{"compound": "OsSi2", "space_group": "Cmce", "system": "Rh substituting for Os (site 2 of 2), 1 in 8", "experiment": "undoped OsSi2 (orthorhombic, Cmce): band gap = 1.4 eV", "method": "HSE06", "theoretical widest gap near the Fermi level [eV]": 1.179, "theoretical gap between filled and empty levels [eV]": 0.000}
{"compound": "tetragonal ordered Cd0.625Hg0.375Te", "space_group": "P-4", "system": "zinc on the cadmium site (site 2 of 4), 1 of 10 replaced", "method": "HSE06", "theoretical widest gap near the Fermi level [eV]": 0.915, "theoretical gap between filled and empty levels [eV]": 0.915}